{"formula": "Co:HfO2 in the non-polar Pbcn phase, with Co on 6.25% of cation sites and compensating V_O on 3.12% of O sites", "case": "no applied stress, one SQS realization with cell contents Hf30Co2O62", "xc": "r²SCAN+rVV10", "effective coordination number around Co": 4.9, "mean bond distance of Co to its bonded neighbours [Å]": 2.038, "effective coordination number around Hf": 5.7, "mean bond distance of Hf to its bonded neighbours [Å]": 2.072, "effective coordination number around O": 2.9, "mean bond distance of O to its bonded neighbours [Å]": 2.072}
{"formula": "gaseous YH2(OH)", "case": "name: dihydrido(hydroxo)yttrium", "xc": "B2GP-PLYP-D3(BJ)//ωB97X-D3(BJ)", "remark": "not checked against measurements", "VIE [eV]": 8.97, "adiabatic IE with rearrangement upon ionization [eV]": 6.96, "E(neutral) − E(anion) with both at the neutral equilibrium geometry [eV]": 0.36, "adiabatic electron affinity EA_ad [eV]": 0.66, "vertical detachment energy of the anion [eV]": 0.80}
{"formula": "polar o-phase (Pca21) Hf0.5Zr0.5O2 (110) film with 8 layers of metal ions and vacuum on both sides", "case": "polar axis c, Hf and Zr in alternate planes, in-plane lattice relaxed, with areas as cut, bare", "xc": "one-shot HSE06 on r²SCAN+rVV10 orbitals and geometries", "remark": "not checked against measurements; the k-mesh can miss a band edge", "mean electron affinity χ of the two faces, referenced to the bulk conduction band minimum [eV]": 1.15}
{"formula": "Si3N4 (trisilicon tetranitride)", "case": "primary knock-on silicon atom, β-Si3N4 crystal structure, CN = 4 (N), 182-atom box at 0 K, knocked towards a bond partner at ca. 3° to their bond axis, 3° from a direct hit on a bonded neighbour, inclined 90° to c, N atom 1.7 Å downrange at a lateral offset of 0.1 Å", "xc": "r²SCAN molecular dynamics", "remark": "not checked against measurements", "stored energy E_stored of the relaxed displacement damage from a primary knock-on atom of 22.6 eV [eV]": 9.28, "stored energy E_stored of the relaxed displacement damage from a primary knock-on atom of 24.8 eV [eV]": 9.28}